tetragonal NaBeAsO4 (I-4); r2SCAN; shear modulus: 41.0 GPa; Young's modulus: 102 GPa; Poisson ratio: 0.24; density: 3.37 g/cm³; hydrostatic bulk modulus: 64.3 GPa; universal anisotropy index: 0.38
tetragonal Ta4Nb4Mo (I4/mmm); r2SCAN; shear modulus: 49.7 GPa; Young's modulus: 138 GPa; Poisson ratio: 0.38; density: 12.4 g/cm³; hydrostatic bulk modulus: 197 GPa; universal anisotropy index: 0.77